1. La2NiSnO6 (P21/c): r2SCAN+U quadrupole coupling size (Ni) 0.679 MHz, highest NQR line (Ni) 0.364 MHz, field gradient Vzz (Sn) -1.32 ×10²¹ V/m², field gradient's asymmetry (Sn) 0.88
2. monoclinic CaSrTe<sub>4</sub>Y<sub>2</sub> (P2/m, no. 10): r2SCAN+rVV10 quadrupole coupling size (Ca) 0.073 MHz, highest NQR line (Ca) 0.015 MHz
3. monoclinic C<sub>12</sub>H<sub>8</sub>B<sub>2</sub>I<sub>2</sub> (C2/m, no. 12): r2SCAN+rVV10 quadrupole coupling size (I) 949 MHz, highest NQR line (I) 272 MHz
4. triclinic C<sub>2</sub>H<sub>14</sub>F<sub>4</sub>O<sub>5</sub>SZr (P-1, no. 2): r2SCAN+rVV10 quadrupole coupling size (S) 36.8 MHz, highest NQR line (S) 19.3 MHz
5. orthorhombic GaS<sub>9</sub>SbTb<sub>4</sub> (Aea2, no. 41): r2SCAN quadrupole coupling size (Sb) 336 MHz, highest NQR line (Sb) 94.2 MHz
6. triclinic C<sub>15</sub>H<sub>12</sub>ClNO<sub>5</sub> (P-1, no. 2): r2SCAN+rVV10 quadrupole coupling size (Cl) 73.0 MHz, highest NQR line (Cl) 36.8 MHz
7. monoclinic AgCaSr (C2/m, no. 12): r2SCAN quadrupole coupling size (Ca) 0.827 MHz, highest NQR line (Ca) 0.176 MHz, field gradient Vzz (Ag) -0.58 ×10²¹ V/m², field gradient's asymmetry (Ag) 0.52
8. triclinic C<sub>36</sub>H<sub>28</sub>N<sub>2</sub>NiO<sub>2</sub> (P-1, no. 2): r2SCAN+rVV10 quadrupole coupling size (Ni) 60.8 MHz, highest NQR line (Ni) 31.7 MHz, field gradient Vzz (O) 11.9 ×10²¹ V/m², field gradient's asymmetry (O) 0.50, quadrupole coupling size (O) 7.35 MHz, highest NQR line (O) 2.11 MHz
9. monoclinic BaIrO<sub>6</sub>Sr<sub>2</sub> (P2<sub>1</sub>/c, no. 14): r2SCAN quadrupole coupling size (Sr) 46.3 MHz, highest NQR line (Sr) 7.13 MHz
10. RbPuVF6 (Imma): r2SCAN+U quadrupole coupling size (V) 4.74 MHz, highest NQR line (V) 1.01 MHz
11. tetragonal Bi<sub>2</sub>CaCu<sub>2</sub>O<sub>4</sub>Te<sub>2</sub> (I4/mmm, no. 139): r2SCAN+rVV10 quadrupole coupling size (Bi) 278 MHz, highest NQR line (Bi) 46.3 MHz, field gradient Vzz (Cu) 1.22 ×10²¹ V/m², field gradient's asymmetry (Cu) 0.00, quadrupole coupling size (Cu) 6.47 MHz, highest NQR line (Cu) 3.24 MHz
12. Sr3Ga2Ge2 (Immm): r2SCAN quadrupole coupling size (Ge) 25.1 MHz, highest NQR line (Ge) 4.02 MHz
13. tetragonal CuGa<sub>4</sub>Pd (I4/mcm, no. 140): r2SCAN quadrupole coupling size (Cu) 24.1 MHz, highest NQR line (Cu) 12.1 MHz, field gradient Vzz (Ga) -3.48 ×10²¹ V/m², field gradient's asymmetry (Ga) 0.40, quadrupole coupling size (Ga) 14.4 MHz, highest NQR line (Ga) 7.39 MHz
14. orthorhombic AlGaPb<sub>2</sub>S<sub>5</sub> (Cmc2<sub>1</sub>, no. 36): r2SCAN quadrupole coupling size (Al) 1.28 MHz, highest NQR line (Al) 0.370 MHz
15. monoclinic AgBiBr<sub>6</sub>Tl<sub>2</sub> (P2<sub>1</sub>/c, no. 14): r2SCAN+rVV10 quadrupole coupling size (Bi) 20.0 MHz, highest NQR line (Bi) 3.27 MHz
16. monoclinic AlBiO<sub>6</sub>Sr<sub>2</sub> (P2<sub>1</sub>/c, no. 14): r2SCAN quadrupole coupling size (Bi) 15.5 MHz, highest NQR line (Bi) 2.57 MHz, field gradient Vzz (Al) 0.096 ×10²¹ V/m², field gradient's asymmetry (Al) 0.27, quadrupole coupling size (Al) 0.341 MHz, highest NQR line (Al) 0.101 MHz
17. hexagonal Ag<sub>3</sub>LaNi<sub>2</sub> (P6/mmm, no. 191): r2SCAN quadrupole coupling size (Ni) 4.36 MHz, highest NQR line (Ni) 2.18 MHz, field gradient Vzz (Ag) 9.75 ×10²¹ V/m², field gradient's asymmetry (Ag) 0.71
18. monoclinic CuGaO<sub>8</sub>S<sub>2</sub> (C2/m, no. 12): r2SCAN quadrupole coupling size (Ga) 4.62 MHz, highest NQR line (Ga) 2.34 MHz, field gradient Vzz (S) -1.88 ×10²¹ V/m², field gradient's asymmetry (S) 0.83, quadrupole coupling size (S) 3.16 MHz, highest NQR line (S) 1.75 MHz
19. rhombohedral Ca<sub>2</sub>PdPt<sub>8</sub>Sr (R-3m, no. 166): r2SCAN quadrupole coupling size (Ca) 0.284 MHz, highest NQR line (Ca) 0.061 MHz, field gradient Vzz (Pd) -8.75 ×10²¹ V/m², field gradient's asymmetry (Pd) 0.00, quadrupole coupling size (Pd) 140 MHz, highest NQR line (Pd) 41.9 MHz
20. orthorhombic Eu<sub>2</sub>NbO<sub>7</sub>Sc (Imma, no. 74): r2SCAN quadrupole coupling size (Nb) 98.8 MHz, highest NQR line (Nb) 16.3 MHz
21. rhombohedral BBrCa<sub>2</sub>N<sub>2</sub> (R-3m, no. 166): r2SCAN quadrupole coupling size (B) 3.56 MHz, highest NQR line (B) 1.78 MHz, field gradient Vzz (N) -0.44 ×10²¹ V/m², field gradient's asymmetry (N) 0.00, quadrupole coupling size (N) 0.217 MHz, highest NQR line (N) 0.163 MHz
22. monoclinic C<sub>4</sub>H<sub>12</sub>F<sub>10</sub>N<sub>2</sub>Th<sub>2</sub> (P2<sub>1</sub>/c, no. 14): r2SCAN+rVV10 quadrupole coupling size (Th) 1202 MHz, highest NQR line (Th) 345 MHz
23. Sr2CuZn7 (P-4m2): r2SCAN quadrupole coupling size (Cu) 17.5 MHz, highest NQR line (Cu) 8.77 MHz
24. Au2HfIn (P4/mmm): r2SCAN quadrupole coupling size (In) 66.2 MHz, highest NQR line (In) 11.0 MHz
25. trigonal BiO<sub>6</sub>RuSc (P-31c, no. 163): r2SCAN quadrupole coupling size (Sc) 8.43 MHz, highest NQR line (Sc) 1.81 MHz, field gradient Vzz (Ru) -0.44 ×10²¹ V/m², field gradient's asymmetry (Ru) 0.00, quadrupole coupling size (Ru) 4.86 MHz, highest NQR line (Ru) 1.46 MHz
26. monoclinic Al<sub>3</sub>Ca<sub>2</sub>Pd<sub>2</sub> (C2/m, no. 12): r2SCAN quadrupole coupling size (Pd) 144 MHz, highest NQR line (Pd) 40.4 MHz
27. orthorhombic CaMg<sub>4</sub>Zn<sub>2</sub> (Cmmm, no. 65): r2SCAN quadrupole coupling size (Zn) 7.55 MHz, highest NQR line (Zn) 2.14 MHz
28. rhombohedral As<sub>4</sub>Ga<sub>4</sub>SZn (R3m, no. 160): r2SCAN quadrupole coupling size (S) 5.00 MHz, highest NQR line (S) 2.50 MHz
29. orthorhombic Al<sub>10</sub>HfRu<sub>2</sub> (Cmcm, no. 63): r2SCAN quadrupole coupling size (Ru) 23.8 MHz, highest NQR line (Ru) 6.84 MHz
30. tetragonal NbNi<sub>2</sub>V (P4/mmm, no. 123): r2SCAN quadrupole coupling size (V) 0.843 MHz, highest NQR line (V) 0.181 MHz, field gradient Vzz (Ni) -1.62 ×10²¹ V/m², field gradient's asymmetry (Ni) 0.53, quadrupole coupling size (Ni) 6.36 MHz, highest NQR line (Ni) 3.33 MHz
31. orthorhombic BrF<sub>4</sub>NO<sub>2</sub> (Pnma, no. 62): r2SCAN+rVV10 quadrupole coupling size (Br) 360 MHz, highest NQR line (Br) 180 MHz
32. LaMg4Pd (Pmma): r2SCAN quadrupole coupling size (Pd) 93.4 MHz, highest NQR line (Pd) 25.7 MHz